Computed values

Q: What does HISS give for Ti2MoPd [P4/mmm, tetragonal]?
A: The calculated band gap Eg is 0.00 eV.